DFT-r2SCAN run on hexagonal LiNdGe in P-62m finished: number of 5d electrons per neodymium atom in filled states = 2.1, occupied Nd 5d band center relative to the Fermi level = -1.74 eV, number of 4s electrons per germanium atom in filled states = 1.4, occupied Ge 4s band center relative to the Fermi level = -7.72 eV, number of 4p electrons per germanium atom in filled states = 3.4, occupied Ge 4p band center relative to the Fermi level = -1.45 eV